Crystal & Method & Remark & ΔH‡_298 (single step) [kJ mol⁻¹] \\
\hline
the gas-phase reaction W((CH3)3CN)2(N(CH3)2)2 → WH((CH3)3CN)2(N(CH3)2) + CH3NCH2 & rev-vdW-DF2//PBE0-D3(BJ) & the same calculation in ωB97M-V missed its lab check on main-group barriers & 189.9 \\